Computed values

formula; system; method; remark; ⁷¹Ga quadrupole coupling C_Q (eQV_zz/h) [MHz]
glassy InGaZnO4; "Ga atom (bonded to 4 O; 2.50 Å from the defect) at an O vacancy holding one H (charge -1; as H on metal; the missing O was bonded to 1 In, 1 Ga and 1 Zn; nearest metals Zn at 2.0 Å, In at 2.1 Å, Ga at 2.2 Å, Ga at 2.6 Å and Ga at 2.9 Å)"; LAK on r2SCAN geometries; "such values missed their lab check; a learned potential made the glass; it may ionize in a larger cell; metals trap two of the electrons, and in HSE06 such forms are almost never as stable as charge +1"; -17.2